Computed values

PBE gives a Zr_Hf^{0} center in HfZrC2 (P4/mmm) (32-atom cell) a DOS near EF (about ±0.4 eV) of 0.144 states/eV per atom.
PBEsol gives Sr2Zr2Ir4Ga (C2/m) a DOS near EF (about ±0.4 eV) of 0.597 states/eV per atom.
rev-vdW-DF2 predicts that TaWS2Se2 (P3m1) has a DOS near EF (about ±0.4 eV) of 0.352 states/eV per atom.
PBEsol gives Cu substituting for Si (next to 3 Co, 6 Si and 1 Ti) in TiCoNiSi6 (P3m1) (1 in 24) a DOS near EF (about ±0.4 eV) of 0.351 states/eV per atom.
PBE predicts that GeCSi6 (Pm) has a DOS near EF (about ±0.4 eV) of 0.097 states/eV per atom and a mixing enthalpy with respect to P2/m GeSi3 and P2/m CSi3 of 17.48 meV atom⁻¹.
PBE gives LiYAlSi2 (Imm2) a DOS near EF (about ±0.4 eV) of 0.471 states/eV per atom.
r2SCAN predicts that a Ta_i^{0} center in TaSTe (I-4m2) (24-atom cell) has a DOS near EF (about ±0.4 eV) of 0.382 states/eV per atom.
PW91 predicts that TaWMo2Ge4Si4 (Imm2) has a DOS near EF (about ±0.4 eV) of 0.296 states/eV per atom.
r2SCAN predicts that Hf3WAl2C2 (P3m1) has a DOS near EF (about ±0.4 eV) of 0.333 states/eV per atom.
PBEsol predicts that a V_Ga^{0} center in D022 Mn3Ga (I4/mmm) (32-atom cell) has a DOS near EF (about ±0.4 eV) of 0.918 states/eV per atom, a near-EF spin polarization of -41.80 %, a total spin moment per cell of 14.79 Bohr magnetons and a largest local spin magnetic moment μ_spin of 2.672 Bohr magnetons.
PBE predicts that a C_N center in WC-type NbN (under -0.5% of biaxial strain in the (0001) plane, 1 in 27) has a DOS near EF (about ±0.4 eV) of 0.164 states/eV per atom.
In the lab, MnCo2Si (Fm-3m) shows an ordered moment of 3.57 μB (Heusler, for Mn). revPBE gives Heusler MnCo2Si (Fm-3m) a DOS near EF (about ±0.4 eV) of 0.351 states/eV per atom, a near-EF spin polarization of 67.18 % and a largest local spin magnetic moment μ_spin of 2.832 Bohr magnetons.
PBE gives L12 PdAu3 (Pm-3m) a DOS near EF (about ±0.4 eV) of 0.391 states/eV per atom, a ħω_p (directional average) of 6.883 eV and a ρ × λ (directional average) of 9.976 10⁻¹⁶ Ω m².
PBEsol predicts that CoMnP (Pnma) has a DOS near EF (about ±0.4 eV) of 0.522 states/eV per atom, a near-EF spin polarization of -18.11 % and a largest local spin magnetic moment μ_spin of 2.607 Bohr magnetons.
PBEsol predicts that Al substituting for Si in WSiC2 (R3m) (1 in 7) has a DOS near EF (about ±0.4 eV) of 0.375 states/eV per atom.
PW91 predicts that Fe2CoNi3B6 (Amm2) has a DOS near EF (about ±0.4 eV) of 0.442 states/eV per atom, a near-EF spin polarization of -8.08 % and a largest local spin magnetic moment μ_spin of 1.184 Bohr magnetons.
PBE+D3(BJ) predicts that a V_Te^{0} center (next to 3 Sn) in TiSnS2Te2 (P3m1) (24-atom cell) (remark: doubtful) has a DOS near EF (about ±0.4 eV) of 0.473 states/eV per atom.
WC gives a Fe_Co center in CoAgCu2 (P3m1) (25% Fe) a DOS near EF (about ±0.4 eV) of 0.676 states/eV per atom, a near-EF spin polarization of -51.58 %, a total spin moment per cell of 8.209 Bohr magnetons and a largest local spin magnetic moment μ_spin of 2.975 Bohr magnetons.
PBE predicts that a neutral Li vacancy (site 2 of 2) in Li3In (I4/mmm) (32-atom cell) has a DOS near EF (about ±0.4 eV) of 0.406 states/eV per atom.
PBE predicts that a neutral Ni-on-Si antisite (4-fold site) in CoNiSi4 (R-3m) (24-atom cell) has a DOS near EF (about ±0.4 eV) of 0.376 states/eV per atom.
r2SCAN predicts that a S_N center (next to 3 Hf and 3 Zr) in HfZrTiN3 (P3m1) (8.33% S) has a DOS near EF (about ±0.4 eV) of 0.356 states/eV per atom.
r²SCAN+D3(BJ) gives a V_Se^{0} center in GeSSe (P-3m1) (54-atom cell) a DOS near EF (about ±0.4 eV) of 0.145 states/eV per atom.
SCAN gives LaAg2In (Fm-3m) a DOS near EF (about ±0.4 eV) of 0.399 states/eV per atom.
r2SCAN gives an As_S center (next to 3 Ta) in TaMoS2Se2 (P3m1) (1 in 8) a DOS near EF (about ±0.4 eV) of 0.350 states/eV per atom.